Simulation summary

Calculations on MgRh2Ge2 (P-3m1) with HSE06 yield a crystal density of 7.82 g cm⁻³ and an energy above the convex hull of competing phases of 119 meV/atom.
With HSE06, we obtain for Hg8Cd7PtO16 (P21/c) a net magnetic moment μ of 0.00 μB per atom.
With r²SCAN+rVV10, we obtain for a (11-20) slab of Zn4TeSe3 (P3m1) an ionization energy of 5.56 eV.
With r2SCAN, we obtain for Ti3H5O (P-3m1) a net magnetic moment μ of 0.00 μB per atom.